The reaction Al(NMe2)2* + F* + HNMe2(g) → Al(NMe2)3* + HF(g) at a top Al atom (originally bonded to 5 F) on (11-20) facet of α-AlF3 (in-plane supercell area: 1.39 nm2) was studied in rev-vdW-DF2//r²SCAN+rVV10 (remark: not checked against measurements; a state may be metastable), where its reaction energy of ligand uptake equals 2.13 eV.
The reaction Zr(acac)* + F* + Sn(acac)2(g) → Zr(acac)2* + SnF(acac)(g) at a top Zr atom (originally bonded to 6 F; already out on the surface, 6.4 Å from its lattice site) on fluorine-terminated m-ZrO2(-111) with a F surface density of 18.0 nm⁻² (for a reconstructed variant of the surface, lateral cell area 1.33 nm²) was studied in HSE06-D3(BJ)//r²SCAN+rVV10 (remark: not checked against measurements; includes a rearrangement of the surface; the last uptake includes an O atom's return to its site; the surface has many rebuilt forms, and lower ones may exist; the surface is metastable, as it has a lower form), where its reaction energy of ligand uptake equals -1.08 eV.